DFT results

[DFT (r2SCAN)] Nb4SnGeC2 [P-6m2]: ε″ (interband, 3 eV) = 18, ε″ (interband, 5 eV) = 12